LaYCu₂O₆ [R32, No. 155]; r²SCAN (remark: doubtful: the cell and its end members may not have kept one structure); enthalpy of mixing ΔH_mix from the R3̄c end members LaCuO₃ and YCuO₃ 12.64 meV atom⁻¹